Calculated properties

1. Ti2RhPtAl2 [P-6m2, #187]: r²SCAN crystal density 8.27 g/cc
2. NiSn2F6 [P-3, #147]: r2SCAN+U+rVV10 NN Ni–F separation 2.03 Å, NN Sn–F separation 2.28 Å
3. Y8GeTe3S3 [R-3m, #166]: HSE calculated band gap 0.00 eV
4. C13H9BF2N2S [Cc, #9]: r2SCAN+rVV10 shifted to the HSE06 gap static refractive index n(0) 2.02, ε_inf 4.07, refractive index at 589 nm 2.49, Δn(λ → ∞) 0.599, refractive-index anisotropy at 589 nm 1.174, photon energy at which the direct absorption coefficient reaches 1 μm⁻¹ 2.31 eV
5. Sr3ScP3 [P21/c, #14]: r2SCAN+rVV10 shifted to the HSE06 gap static refractive index n(0) 2.59, ε_inf 6.72, refractive index at 589 nm 2.99, Δn(λ → ∞) 0.085, refractive-index anisotropy at 589 nm 0.163, photon energy at which the direct absorption coefficient reaches 1 μm⁻¹ 2.36 eV
6. AgMnRhCl6 [P-31c, #163]: r2SCAN+U basal-plane hole effective mass 3.3 m0, c-axis hole effective mass 1.9 m0
7. Zr2Ni3CuAl2 [P3m1, #156]: r²SCAN volume per atom 14.7 Å³/atom
8. Ba3CaSn2O6 [P-3m1, #164]: r²SCAN shear modulus G 36.1 GPa, tensile modulus 91.9 GPa, Poisson ratio 0.27, crystal density 5.70 g/cc, hydrostatic bulk modulus 67.1 GPa, elastic anisotropy index Aᵁ 0.49